First-principles data

We ran LDA+U on BaSrHfTiO6 [I-4] (remark: doubtful: it includes the strain energy of another functional's geometry) and found that its ΔE_mix vs. I-42m BaSrHf2O6 and I-42m BaSrTi2O6 is 4.78 meV/atom.